At the r²SCAN molecular dynamics level, the recoil ejection of ZrF from the surface of monoclinic-phase ZrO2 (-111), bare prior to replacing O with 2 F (6.8 per square nanometre) (E_kick = 14.21 eV away from the surface along its normal, on ZrF as a whole incl. bridging ligands, single run, 4 Zr-O, 3 Zr-F and 1 F-Zr anchoring bonds, Zr 2.95 Å below the topmost atom, 1.33 nm² cell, 0 K, fragment tracked as kicked atoms with attached ligands, dissociated ones removed) (remark: may be off, as the trajectory didn't conserve energy well) shows a magnetization inside the outgoing fragment's atomic spheres at 10.39 fs of 0.00 μB, a magnetization inside the outgoing fragment's atomic spheres at 22.52 fs of 0.00 μB, a magnetization inside the outgoing fragment's atomic spheres at 36.25 fs of 0.00 μB, a magnetization inside the outgoing fragment's atomic spheres at 50.49 fs of 0.00 μB, a magnetization inside the outgoing fragment's atomic spheres at 67.66 fs of 0.00 μB and a magnetization inside the outgoing fragment's atomic spheres at 86.18 fs of 0.00 μB. According to r²SCAN molecular dynamics, the recoil ejection of HfF from the surface of F-bearing amorphous HfO2, rearranged (E_kick = 26.12 eV away from the surface along its normal, on HfF as a whole incl. bridging ligands, single run, 4 Hf-O, 2 Hf-F and 1 F-Hf anchoring bonds, Hf 3.49 Å below the topmost atom, 1.19 nm² cell, 0 K, fragment tracked as kicked atoms with attached ligands, dissociated ones removed) (remark: a learned potential made the glass) has a magnetization inside the outgoing fragment's atomic spheres at 97.76 fs of 0.00 μB, a magnetization inside the outgoing fragment's atomic spheres at 117.91 fs of 0.00 μB, a magnetization inside the outgoing fragment's atomic spheres at 138.57 fs of 0.00 μB, a magnetization inside the outgoing fragment's atomic spheres at 159.58 fs of 0.00 μB, a magnetization inside the outgoing fragment's atomic spheres at 180.8 fs of 0.00 μB and a magnetization inside the outgoing fragment's atomic spheres at 204.5 fs of 0.00 μB.